Calculated properties

- a shorted capacitor of polar (Pca21) Hf0.5Zr0.5O2 (111) between Pt(111) electrodes, 6 cation planes thick, ordered alloy, fcc Pt strained to fit the film, abrupt single-domain model, polarization counted from cubic fluorite, polarized from bottom to top, with one O vacancy just under cation plane 3 from the bottom (by its place in the cubic fluorite), on a site that is fourfold in the bulk, one per 45 Å², neutral cell: LDA on r2SCAN+rVV10 geometries (remark: not checked against measurements; an electrode reconstructed; includes a local reversal of the film's polarization; includes a change in the film far from the defect; includes a slide or shear of the stack; includes the electrode's rearranging) defect formation energy of the vacancy (chemical potential from O2 at 0 K, no correction applied) 3.93 eV
- a shorted capacitor of polar (Pca21) Hf0.5Zr0.5O2 (111) between Rh(111) electrodes, 6 cation planes thick, ordered alloy, fcc Rh strained to fit the film, abrupt single-domain model, polarization counted from cubic fluorite, polarized from bottom to top, with one O vacancy just above cation plane 4 from the bottom (by its place in the cubic fluorite), on a site that is threefold in the bulk, one per 45 Å², neutral cell: RPBE on r2SCAN+rVV10 geometries (remark: not checked against measurements; includes a local reversal of the film's polarization; the defect may be spread over several sites; includes a change in the film far from the defect; includes a slide or shear of the stack; includes the electrode's rearranging) defect formation energy of the vacancy (chemical potential from O2 at 0 K, no correction applied) 4.23 eV